DFT results

Crystal, Space group, Case, Functional, Remark, Result
wurtzite OZn, "P6₃mc, no. 186", "Ag-Mg pair (Ag_Zn–Mg_Zn), charge +1, spin 1, about C1 symmetry, nucleus: O with 3 Zn at 1.96 to 2.01 Å and 1 Ag at 2.08 Å, 2.08 Å from the atom with the most spin", HSE06, -, isotropic ¹⁷O hyperfine coupling a -12.9 MHz; axial ¹⁷O hyperfine coupling b (A∥ = a + 2b) -14.6 MHz; quadrupole coupling eQVzz/h of ¹⁷O -2.87 MHz; field-gradient asymmetry η 0.16; net spin on the atom (in its Voronoi cell) 0.209 electrons; net s spin on the atom (in its PAW sphere) 0.005 electrons
rutile (O₂Ti), -, "Al-F pair (Al_Ti–F_O), charge +1, spin 1/2, about C1 symmetry, nucleus: O with 3 Ti at 1.90 to 2.01 Å, 2.79 Å from the atom with the most spin, mean of 2 alike", PBEsol on HSE06 geometries, -, isotropic ¹⁷O hyperfine coupling a -3.06 MHz; axial ¹⁷O hyperfine coupling b (A∥ = a + 2b) -4.97 MHz; quadrupole coupling eQVzz/h of ¹⁷O 0.87 MHz; net spin on the atom (in its Voronoi cell) 0.031 electrons
baddeleyite (O₂Zr), -, "substitutional Hg impurity at the Zr site (Hg_Zr), charge -1, spin 1/2, about C1 symmetry, nucleus: O with 3 Zr at 2.05 to 2.16 Å, 2.68 Å from the atom with the most spin", r2SCAN on HSE06 geometries, this charge is never the stable one; in a test radical the isotropic part was over 25% off the all-electron value, isotropic ¹⁷O hyperfine coupling a -4.96 MHz; axial ¹⁷O hyperfine coupling b (A∥ = a + 2b) -4.72 MHz
cubic O₃Y₂, "Ia-3, no. 206", "Ca-Zr pair (Ca_Y–Zr_Y), charge -1, spin 1/2, on the Y site with 6 O at a mean 2.28 Å and the Y site with 6 O at a mean 2.28 Å, about C1 symmetry, nucleus: O with 1 Zr at 2.15 Å and 3 Y at 2.24 to 2.34 Å, 2.15 Å from the atom with the most spin", PBEsol on HSE06 geometries, -, isotropic ¹⁷O hyperfine coupling a -10.8 MHz; axial ¹⁷O hyperfine coupling b (A∥ = a + 2b) -4.25 MHz; quadrupole coupling eQVzz/h of ¹⁷O -0.92 MHz; net spin on the atom (in its Voronoi cell) 0.071 electrons
rutile SnO2, P42/mnm, "F on O's site next to Ga on Sn's site, charge +1, spin 1/2, about Cs symmetry, nucleus: O with 1 Ga at 2.18 Å and 2 Sn at 2.20 to 2.21 Å, with the most spin", HSE06, -, isotropic ¹⁷O hyperfine coupling a -53.3 MHz; axial ¹⁷O hyperfine coupling b (A∥ = a + 2b) -132 MHz; quadrupole coupling eQVzz/h of ¹⁷O -13.3 MHz; field-gradient asymmetry η 0.18; net spin on the atom (in its Voronoi cell) 0.903 electrons; net s spin on the atom (in its PAW sphere) 0.013 electrons
monoclinic HfO2, P21/c, "Sc on Hf's site next to Zr on Hf's site, charge +1, spin 1, about C1 symmetry, nucleus: O with 3 Hf at 2.04 to 2.20 Å, 4.03 Å from the atom with the most spin", DD-PBE0 on HSE06 geometries, -, isotropic ¹⁷O hyperfine coupling a -9.37 MHz; axial ¹⁷O hyperfine coupling b (A∥ = a + 2b) -9.07 MHz; quadrupole coupling eQVzz/h of ¹⁷O -2.21 MHz; net spin on the atom (in its Voronoi cell) 0.106 electrons
corundum (Al₂O₃), -, "substitutional Ru impurity at the Al site (Ru_Al), charge -2, spin 1/2, about C1 symmetry, nucleus: O with 3 Al at 1.75 to 1.86 Å and 1 Ru at 2.23 Å, 2.23 Å from the atom with the most spin", PBEsol on HSE06 geometries, this charge is never the stable one, isotropic ¹⁷O hyperfine coupling a -87.3 MHz; axial ¹⁷O hyperfine coupling b (A∥ = a + 2b) -9.99 MHz; quadrupole coupling eQVzz/h of ¹⁷O 2.08 MHz; net spin on the atom (in its Voronoi cell) 0.072 electrons
low quartz (O₂Si), -, "Ge-Mg pair (Ge_Si–Mg_Si), charge -1, spin 1/2, about C1 symmetry, nucleus: O with 1 Ge at 1.74 Å and 1 Mg at 1.97 Å, with the most spin", r2SCAN on HSE06 geometries, "HSE06, which gave the structure, may spread the hole too far; in a test radical the isotropic part was over 25% off the all-electron value", isotropic ¹⁷O hyperfine coupling a -61.0 MHz; axial ¹⁷O hyperfine coupling b (A∥ = a + 2b) -76.1 MHz
A-type La₂O₃, -, "F-Ge pair (F_O–Ge_La), charge -1, spin 1/2, on the O site with 4 La at a mean 2.39 Å, about C1 symmetry, nucleus: O with 1 Ge at 1.99 Å and 5 La at 2.63 to 2.96 Å, 1.99 Å from the atom with the most spin", PBEsol on HSE06 geometries, this charge is never the stable one, isotropic ¹⁷O hyperfine coupling a -0.63 MHz; axial ¹⁷O hyperfine coupling b (A∥ = a + 2b) -6.10 MHz; quadrupole coupling eQVzz/h of ¹⁷O -3.02 MHz; net spin on the atom (in its Voronoi cell) 0.054 electrons
ordered Hf₀.₅Zr₀.₅O₂, "Pc, no. 7", "C-Y pair (C_O–Y_Zr), polar orthorhombic phase, Hf and Zr in alternate (001) planes, charge +2, spin 1/2, on the O site with 2 Hf and 2 Zr at a mean 2.19 Å, about C1 symmetry, nucleus: O with 1 C at 1.39 Å, 2 Zr at 2.19 to 2.36 Å and 1 Hf at 2.27 Å, 1.39 Å from the atom with the most spin", PBEsol on HSE06 geometries, -, isotropic ¹⁷O hyperfine coupling a -4.56 MHz; axial ¹⁷O hyperfine coupling b (A∥ = a + 2b) -13.4 MHz; quadrupole coupling eQVzz/h of ¹⁷O -6.26 MHz; net spin on the atom (in its Voronoi cell) 0.087 electrons
HfSiO4, I41/amd, "B on Si's site next to Si on Hf's site, charge -2, spin 1/2, about Cs symmetry, nucleus: O with 2 Si at 1.63 to 1.80 Å and 1 Hf at 2.38 Å, 1.8 Å from the atom with the most spin", DD-PBE0 on HSE06 geometries, -, isotropic ¹⁷O hyperfine coupling a -109 MHz; axial ¹⁷O hyperfine coupling b (A∥ = a + 2b) -7.11 MHz; quadrupole coupling eQVzz/h of ¹⁷O -4.39 MHz; net spin on the atom (in its Voronoi cell) 0.053 electrons
periclase (MgO), -, "F-N pair (F_O–N_O), charge +1, spin 1/2, about C2 symmetry, nucleus: O with 6 Mg at 2.08 to 2.15 Å, 2.92 Å from the atom with the most spin, mean of 2 alike", HSE06, -, isotropic ¹⁷O hyperfine coupling a -7.82 MHz; axial ¹⁷O hyperfine coupling b (A∥ = a + 2b) -5.39 MHz; quadrupole coupling eQVzz/h of ¹⁷O -0.38 MHz; field-gradient asymmetry η 0.31; net spin on the atom (in its Voronoi cell) 0.030 electrons; net s spin on the atom (in its PAW sphere) 0.001 electrons
β-Ga2O3, C2/m, "Al on Ga's site next to Mg on Ga's site, charge +1, spin 1, on the Ga site with 6 O at a mean 2.00 Å and the Ga site with 6 O at a mean 2.00 Å, about C1 symmetry, nucleus: O with 1 Ga at 1.93 Å, 1 Al at 2.00 Å and 1 Mg at 2.16 Å, 3.23 Å from the atom with the most spin", r2SCAN on HSE06 geometries, in a test radical the isotropic part was over 25% off the all-electron value, isotropic ¹⁷O hyperfine coupling a -45.3 MHz; axial ¹⁷O hyperfine coupling b (A∥ = a + 2b) -54.7 MHz
antiferrodistortive O₃SrTi, -, "substitutional Ir impurity at the Ti site (Ir_Ti), charge 0, spin 1/2, about C1 symmetry, nucleus: O with 1 Ir at 1.96 Å, 1 Ti at 1.99 Å and 2 Sr at 2.67 Å, 1.96 Å from the atom with the most spin", PBEsol on HSE06 geometries, some of the distortion may be the host's own, isotropic ¹⁷O hyperfine coupling a -2.42 MHz; axial ¹⁷O hyperfine coupling b (A∥ = a + 2b) -13.9 MHz; quadrupole coupling eQVzz/h of ¹⁷O -4.73 MHz; net spin on the atom (in its Voronoi cell) 0.095 electrons